Computed values

Q: What does r²SCAN ΔSCF give for Fe at the B position in cubic BN [F-43m] (charge +1, atom: B with 4 N at 1.54 to 1.57 Å, 2.6 Å from the defect) (remark: such values missed their lab check, which had only other elements)?
A: The B 1s core-level shift relative to the perfect crystal is 0.65 eV, the initial-state B 1s binding-energy shift with respect to the pristine crystal is 0.73 eV and the core-hole screening component of the boron 1s XPS chemical shift vs. the defect-free crystal is -0.08 eV.